r2SCAN gives γ-brass Cu9In4 an atomic volume of 14.5 Å³/atom. EAM (force field) gives Pt6AgAu in P4/mmm, no. 123 (ε_biax = -1.5% in the (001) plane) an atomic volume of 15.2 Å³/atom.